HCHO* → HCO* + H* on Ru(0001) at a DMBD precoverage of 1.3 nm⁻², 1.59 nm² cell, dmbd: 2,3-dimethylbutadiene
functional: harmonic transition-state theory on RPBE//rev-vdW-DF2
remark: any barrier to entering the layer is left out
decadic logarithm of the reactive sticking coefficient at 300 °C in the absence of blocking by the layer: -0.3